DFT results

When the gas-phase dissociative electron attachment e⁻ + Ru(chd)(CO)2 → Ru(chd)(CO)⁻ + CO (chd: 1,3-cyclohexadiene) is calculated with r2SCAN-D4//ωB97X-D3(BJ) (remark: not checked against measurements), the thermochemical threshold energy at 0 K is 1.29 eV.